{"formula": "Hf4Ti2Ta6Re3Au4", "sg": "Cmmm", "xc": "DFT (PBEsol)", "bulk modulus K [GPa]": 192}